Simulation summary

Compound  Space group  Theory  Remark  Result
NaPt2S3  R-3m  PET-OMAD-S (machine-learned potential)  -  compression modulus 36 GPa
SnZn₅S₆  P3m1  r2SCAN  doubtful: it includes the strain energy of another functional's geometry  E_f -0.84 eV/atom